First-principles data

CsKMgPb (P21/m, monoclinic)
functional: SCAN
heat of formation: -0.26 eV/atom